Computed values

BiAlRuTe$_5$ (space group Cm)
functional: r2SCAN+rVV10
ΔE$_f$: -0.23 eV/atom

Ti2Pt3Ag (space group Pbcm)
functional: r²SCAN
atomic volume: 15.9 Å³ per atom